First-principles data

## rhombohedral AlTiCeLaO<sub>6</sub> (R3, rhombohedral)
PBEsol results
spin polarisation near the Fermi level: 85.15 %
highest zone-centre vibration of the computed cell: 729.3 cm⁻¹
largest spin moment on one atom: 1.000 μB

## CoPtSi4 (P4/mmm), at 9 GPa
r2SCAN results
resistivity from phonons at 300 K (in the basal plane): 12.88 μΩ cm
resistivity from phonons at 300 K (along c): 16.47 μΩ cm
electron-phonon coupling constant λ: 0.366
electrons' mean free path at 300 K: 12.26 nm

## cubic AlCo<sub>2</sub>Ta (Fm-3m, cubic)
r2SCAN results
lowest optical phonon at the zone centre (negative if imaginary): 203.4 cm⁻¹

## tetragonal Pd<sub>2</sub>CaPAs (I4mm, tetragonal)
rev-vdW-DF2 results
density of states within about 0.2 eV of the Fermi level: 0.385 states/eV per atom

## rhombohedral AlIn<sub>4</sub>As<sub>4</sub>Sb (R3m, rhombohedral)
rev-vdW-DF2 results
volume: 29.7 Å³ per atom

## MAX-phase InZr<sub>2</sub>N, (11-20) plane strained biaxially by +1%
r2SCAN results
remark: without LO-TO splitting
highest zone-center phonon: 508 cm⁻¹

## triclinic PdSe<sub>2</sub>I<sub>6</sub> (P-1, triclinic), at a pressure of 4 GPa
HSE06+D3 results
calculated band gap: 1.16 eV

## Ba2ZnSi (R3m)
PBEsol results
formation energy: -0.33 eV per atom

## tetragonal Al<sub>2</sub>InN<sub>3</sub> (I-4m2, tetragonal), (001) plane strained biaxially by +1%
PBEsol on HSE06 bands+SOC results
electron mobility at 300 K (mean over directions): 808.0 cm²/(V s)
electron mobility at 300 K (in the strained plane, on average): 767.1 cm²/(V s)
electron mobility at 300 K (normal to the strained plane): 889.9 cm²/(V s)
hole mobility at 300 K (mean over directions): 21.80 cm²/(V s)
hole mobility at 300 K (in the strained plane, on average): 22.50 cm²/(V s)
hole mobility at 300 K (normal to the strained plane): 20.40 cm²/(V s)

## monoclinic Zn<sub>3</sub>MgSi<sub>4</sub>O<sub>12</sub> (C2, monoclinic)
r²SCAN+D3(BJ)-ATM results
remark: doubtful: it includes the strain energy of another functional's geometry
formation energy: -2.59 eV per atom

## CsSbCl6 (R-3), +2.4% biaxial strain in the (0001) plane
r2SCAN results
lowest optical phonon at the zone centre (negative if imaginary): 32.42 cm⁻¹
mean electronic relative permittivity: 2.775
long-wavelength refractive index (mean over directions): 1.666
birefringence (extraordinary less ordinary index): 0.035

## monoclinic AsSeCl (P2<sub>1</sub>/m, monoclinic)
AFQMC results
cohesive energy: 2.712 eV/atom